| formula | space group | method | γ_surf [J/m^2] |
|---|---|---|---|
| Hf4NiGa (101) surface | P4/mcc, No. 124 | r2SCAN | 1.98 |